Computed values

formula & symmetry & system & theory & remark & result \\
\hline
hexagonal diamond Si & P6$_{3}$/mmc & ε_[11$\bar{2}$0] = +0.5%, uniaxial & MACE-MPA-0 (machine-learned potential) & - & energy relative to the unstrained structure 0.218 meV atom⁻¹; uniaxial normal stress (compression negative) 0.677 GPa \\
face-centered cubic Au & - & +1% (001) biaxial strain & PW91 & doubtful & energy relative to the unstrained structure -0.469 meV atom⁻¹ \\